| formula | theory | result |
|---|---|---|
| copper dialuminide (110)/lead(II) oxide (100) | r2SCAN+rVV10 | shortest nearest-neighbor distance across the interface 1.80 Å; dipole-induced potential shift at the interface 1.53 eV |
| P-3m1 Ta2C(0001) on P21/c La2SiO5(010) | r2SCAN+rVV10 | shortest nearest-neighbor distance across the interface 2.09 Å; dipole-induced potential shift at the interface 2.39 eV |
| Pd3S(110)/Ba3P4(100) | r2SCAN+rVV10 | shortest nearest-neighbor distance across the interface 2.22 Å |
| tungsten mononitride (0001)/RbNdO2(0001) | r2SCAN+rVV10 | shortest nearest-neighbor distance across the interface 2.86 Å; dipole-induced potential shift at the interface 5.59 eV |
| YMg(110)/tellurium(10-10) | r2SCAN+rVV10 | shortest nearest-neighbor distance across the interface 2.71 Å; dipole-induced potential shift at the interface -0.94 eV |
| P4/mmm TiAl(101) on Cmc21 Si2N2O(100) | r2SCAN+rVV10 | shortest nearest-neighbor distance across the interface 1.87 Å |
| NbGa3(001)/copper zinc germanium sulfide (001) | r2SCAN+rVV10 | shortest nearest-neighbor distance across the interface 2.50 Å; dipole-induced potential shift at the interface 0.49 eV |
| cobalt aluminide (110)/Y6WO12(11-20) | r2SCAN+rVV10 | shortest nearest-neighbor distance across the interface 1.91 Å; dipole-induced potential shift at the interface 3.51 eV |